Simulation summary

At the WC level, B2 NbRu [Pm-3m, #221] shows a density of states within about 0.2 eV of the Fermi level of 1.496 states/eV per atom and a mean Fermi velocity of 3.263 10⁵ m/s.
At the r2SCAN+rVV10 level, TiN [Fm-3m, #225] (cell parameters taken from VN) shows a density of states within about 0.2 eV of the Fermi level of 0.358 states/eV per atom and a mean Fermi velocity of 8.066 10⁵ m/s.
According to PW91, InAl3C3 [P-6m2, #187] (+0.5% uniaxial deformation along [0001]) has a density of states within about 0.2 eV of the Fermi level of 0.260 states/eV per atom.
According to r2SCAN meta-GGA, a nanosheet of TiSe2 (both in-plane lattice constants changed by +0.5%) has a density of states within about 0.2 eV of the Fermi level of 0.163 states/eV per atom, an energy relative to the unstrained cell of 0.179 meV/atom and a mean in-plane stress, positive in tension of 0.434 N/m.